{"compound": "hexagonal GaSn", "space_group": "P-6m2, hexagonal", "method": "MS2", "density of states within about 0.2 eV of the Fermi level [states/eV per atom]": 0.479}
{"compound": "hexagonal Mg3PtAl3Si2", "space_group": "P-62m, hexagonal", "method": "LDA", "density of states within about 0.2 eV of the Fermi level [states/eV per atom]": 0.231}
{"compound": "tetragonal ZrTi2W", "space_group": "P4/mmm, tetragonal", "method": "GGA-PBEsol", "density of states within about 0.2 eV of the Fermi level [states/eV per atom]": 1.545, "mean Fermi velocity [10⁵ m/s]": 3.111, "Drude plasma energy (mean over directions) [eV]": 5.351, "Drude plasma energy (in the basal plane) [eV]": 5.763, "Drude plasma energy (along c) [eV]": 4.415, "resistivity times mean free path, ρλ (mean over directions) [10⁻¹⁶ Ω m²]": 6.064}
{"compound": "BaTiMnBi2O", "space_group": "Pmmm", "method": "BEEF-vdW", "remark": "doubtful", "density of states within about 0.2 eV of the Fermi level [states/eV per atom]": 0.461, "spin polarisation near the Fermi level [%]": 12.38, "largest spin moment on one atom [μB]": 3.567}
{"compound": "hexagonal CaCuB", "space_group": "P-6m2, hexagonal", "method": "rVV10", "density of states within about 0.2 eV of the Fermi level [states/eV per atom]": 0.734}
{"compound": "tetragonal Y2CuZnAs2O2", "space_group": "P-4m2, tetragonal", "method": "LDA", "density of states within about 0.2 eV of the Fermi level [states/eV per atom]": 0.189}
{"compound": "tetragonal ZrGaTl2", "space_group": "I4/mmm, tetragonal", "method": "HSE06", "density of states within about 0.2 eV of the Fermi level [states/eV per atom]": 0.269, "mean Fermi velocity [10⁵ m/s]": 8.715, "shear modulus (Hill average) [GPa]": 46.94, "Young's modulus (Hill average) [GPa]": 118.1, "elastic constant C11 [GPa]": 131.2, "elastic constant C12 [GPa]": 82.73}
{"compound": "WRu", "space_group": "Pm-3m", "method": "PBEsol+SOC", "density of states within about 0.2 eV of the Fermi level [states/eV per atom]": 1.719, "largest spin moment on one atom [μB]": 0.428, "largest orbital moment on one atom, in size [μB]": 0.033}